DFT results

rMS-RPBEl predicts that LiZrRhPb (F-43m) has a mean atomic volume of 17.4 Å^3/atom.
HISS predicts that TiGeSi (F222) has a D(E) averaged from about 0.2 eV below to about 0.2 eV above E<sub>F</sub> of 0.261 states/eV per atom.
GGA-PBEsol gives HfTiC (Pmn2<sub>1</sub>) an intrinsic resistivity at 300 K of 31.0 μΩ cm.
HSE06 gives Nb<sub>2</sub>AuC (P6<sub>3</sub>/mmc) a D(E) averaged from about 0.2 eV below to about 0.2 eV above E<sub>F</sub> of 0.441 states/eV per atom.
r²SCAN predicts that In<sub>2</sub>Ga<sub>3</sub>As<sub>5</sub> (I-4m2) has an enthalpy of formation of -0.41 eV atom⁻¹.
PET-OMAD-S (machine-learned potential) predicts that Si<sub>2</sub>CSn (Fmm2) (under biaxial strain of +1.5% in the (010) plane) (remark: without LO-TO splitting) has a top zone-centre optical mode of 668 1/cm.
HSEsol predicts that MgCdSn<sub>2</sub>P<sub>2</sub>As<sub>2</sub> (P1) (under uniaxial strain of +3% in the [100] direction) has a lowest optical-branch frequency at the BZ center (negative for an imaginary mode) of 62.63 1/cm.
r2SCAN+D3(BJ) predicts that HfVI6 (C2/m) (-0.75% biaxial strain in the (0001) plane) has a net magnetization of 0.00 μB per atom.
GGA-PBEsol predicts that Cd<sub>2</sub>Zn<sub>4</sub>SeS<sub>5</sub> (P1) has an ε<sub>∞</sub> (isotropic average) of 6.439 and an orientationally averaged refractive index in the long-wavelength limit of 2.538.
HSE06 predicts that ScAl<sub>4</sub>As<sub>5</sub> (I-4) has a cell parameter a of 9.111 Å, a cell length c of 5.790 Å, a ρ of 3.645 g/cm³ and a mean nearest-neighbour (NN) spacing of 2.480 Å.
GGA-PBEsol gives Al5As3Se3 (Pmm2) a harmonic average of the effective mass of holes over crystal directions of 0.847 m_0, a modulus of rigidity (Hill average) of 26.04 GPa, a Young's modulus (Voigt–Reuss–Hill average) of 66.22 GPa, a polycrystalline Poisson's ratio ν (Hill average) of 0.272, a polycrystalline longitudinal elastic wave velocity v<sub>l</sub> of 4.685 km s⁻¹ and a transverse acoustic velocity v<sub>T</sub> in polycrystalline form of 2.624 km s⁻¹.
r²SCAN predicts that CsHgBiBr<sub>3</sub>Cl<sub>3</sub> (P1) has a lowest optical-branch frequency at the BZ center (negative for an imaginary mode) of 17.35 1/cm, an ε<sub>∞</sub> (isotropic average) of 3.104 and an orientationally averaged refractive index in the long-wavelength limit of 1.762.